Simulation summary

DFT-PBEsol run on interstitial N at the metastable form of the coincidence interface of Si-terminated NiSi2(111) with O-terminated α-quartz SiO2(0001), solute coverage 1 atom per 0.88 nm², 7:4 coincidence cell, 19.1° rotation, SiO2 strained 2.4% and 2.4% (remark: the same calculation in r2SCAN missed its lab check; an idealized interface, with no sites tried inside the SiO2; the partner has distorted; the clean interface may be only metastable; the fracture surfaces are metastable; the conductor would break within itself first; the bare oxygen-rich face may have a lower form) finished: Rice-Wang change in work of separation per solute atom, solute on the NiSi2 fracture surface (negative if embrittling) = -0.20 eV